Calculated properties

BaMg2Tl (Fm-3m, no. 225) by DFT-PBEsol => bulk modulus 27 GPa